Computed values

According to r2SCAN+rVV10, tetragonal HgCdTe2(100) [zincblende (110)]/monoclinic Cu2GeSe3(010) has a work of interfacial separation of 0.318 J/m², a minimum interfacial distance of 2.64 Å and an interfacial dipole of -0.506 eV.
At the r2SCAN+rVV10 level, tetragonal Hf5Te4(100)/fcc Cu(110), fit 3 shows a work of interfacial separation of 1.33 J/m², a minimum interfacial distance of 2.52 Å and a contact potential difference Φ(film) − Φ(substrate) of -1.14 eV.
At the r2SCAN+rVV10 level, Pm-3m FeNi3(111) on P6222 NbGe2(0001) shows a work of interfacial separation of 3.94 J/m², a minimum interfacial distance of 2.39 Å and a contact potential difference Φ(film) − Φ(substrate) of 0.853 eV.
At the r2SCAN+rVV10 with HSE06 band edges level, P-4m2 InGaSb2(100) [zincblende (110)] on Fm-3m PbTe(110), fit 3 shows a valence band offset E_v(film) − E_v(substrate) of 0.516 eV and a conduction band offset E_c(film) − E_c(substrate) of 0.243 eV.